Calculated properties

At the r2SCAN level, Ag₆SiO₄(SeO₄) (I4₁/amd) (at 300 K) shows a median free path (heat carriers) of 11 nm, a median speed (heat carriers) of 1.7 km/s and a median lifetime (heat carriers) of 5.4 ps.